First-principles data

formula  space group  system  functional  remark  result
Ti2MnFe  Fm-3m  (110) facet, 6.2 Å film  PBEsol  -  density of states within about 0.2 eV of the Fermi energy 1.079 states/eV per atom; spin polarization near the Fermi level -41.52 %; maximum spin magnetic moment on a single atom 2.163 μB
Ta4NbC4  I4/m  (001) facet, 6.7 Å film  PBEsol  doubtful  density of states within about 0.2 eV of the Fermi energy 0.378 states/eV per atom
Fe2NiGa  I4/mmm  (100) facet, 3.5 Å film  r2SCAN  -  density of states within about 0.2 eV of the Fermi energy 0.661 states/eV per atom; spin polarization near the Fermi level -45.51 %; maximum spin magnetic moment on a single atom 2.926 μB
Au2GeSb  R-3m  (11-20) facet, 4.0 Å film  HSE06  -  density of states within about 0.2 eV of the Fermi energy 0.348 states/eV per atom
Ni3InAl2  P4/mmm  (110) surface, 8.3 Å film  r2SCAN  -  density of states within about 0.2 eV of the Fermi energy 0.462 states/eV per atom
BaRu2As2  -  (101) film, about 8 Å thick (on the ordered crystal's own axes), with P for the outermost As  WC  -  density of states within about 0.2 eV of the Fermi energy 0.823 states/eV per atom
YB4  P4/mbm  (101) facet, 6.9 Å film  optB88-vdW  -  density of states within about 0.2 eV of the Fermi energy 0.183 states/eV per atom
TiTa2Te4  C2/m  -  r2SCAN  -  density of states within about 0.2 eV of the Fermi energy 0.433 states/eV per atom; spin polarization near the Fermi level 28.52 %; maximum spin magnetic moment on a single atom 1.095 μB